DFT results

PET-OMat-S+D3(BJ) (machine-learned potential) predicts that ordered Ge0.2Si0.8C (space group #160) has a shear modulus (Hill average) of 177.6 GPa, a Young's modulus (Hill average) of 415.9 GPa, an elastic constant C11 of 479.5 GPa, an elastic constant C12 of 91.84 GPa, an elastic constant C13 of 58.78 GPa and an elastic constant C33 of 518.3 GPa.
HSE predicts that Ca2GaPdRh (space group #44) has a calculated band gap of 0.00 eV.
GGA-PBEsol gives IrNb7 (space group #139) (constrained to the V7Ir lattice) a calculated band gap of 0.00 eV.
r²SCAN predicts that RhCu2Al (space group I4/mmm) has a resistivity times mean free path, ρλ (in the basal plane) of 8.986 10⁻¹⁶ Ω m² and a resistivity times mean free path, ρλ (along c) of 7.071 10⁻¹⁶ Ω m².